First-principles data

[PBEsol] SrScP, slab model of the (100) surface, approximately 10 Å thick, indexed in the unit cell of the ordered structure: cell parameter a = 4.157 Å, lattice constant b = 9.429 Å, avg. NN distance r_NN = 2.777 Å, thickness between the outermost atoms = 8.748 Å
[r2SCAN] MgZrCo2 [Fm-3m]: cell parameter a = 6.125 Å, ρ_calc = 6.745 g/cm³, avg. NN distance r_NN = 2.652 Å, smallest interatomic separation = 2.652 Å
[r2SCAN] Hf2NiAl3 [P63/mmc], Zr on the Hf site, substituted fraction x = 1/12: cell parameter a = 5.226 Å, cell parameter along the c axis = 8.168 Å, average of the 16 shortest interatomic distances from the doping site = 3.061 Å, per-atom volume change ΔV/V_0 = 0.218 %
[r2SCAN] CaGa2O4 [Fd-3m]: cell parameter a = 8.688 Å
[r2SCAN] Ti2Cu3Ga [P2/m]: cell parameter a = 3.929 Å, lattice constant b = 3.654 Å, cell parameter along the c axis = 6.136 Å, ρ_calc = 7.086 g/cm³, avg. NN distance r_NN = 2.654 Å, mean interatomic distance between titanium and its 12 nearest neighbouring atoms = 2.705 Å
[r²SCAN+D3(BJ)] TaPtS2Se2 [Cm]: cell parameter a = 13.20 Å, lattice constant b = 3.506 Å, cell parameter along the c axis = 5.992 Å, ρ_calc = 7.995 g/cm³, avg. NN distance r_NN = 2.435 Å, β (conventional cell) = 116.4 degrees
[r2SCAN] CuInSn [F-43m], Ga on the In site, Ga doping level: 25%: cell parameter a = 6.302 Å, average of the 4 shortest interatomic distances from the doping site = 2.644 Å, per-atom volume change ΔV/V_0 = -2.167 %
[r2SCAN] Zr2NiCu3Si4 [P-4m2], Ag substituting for Cu (site 1 of 3), 1 in 12: cell parameter a = 3.756 Å, cell parameter along the c axis = 10.07 Å, average of the 4 shortest interatomic distances from the doping site = 2.386 Å, per-atom volume change ΔV/V_0 = 1.189 %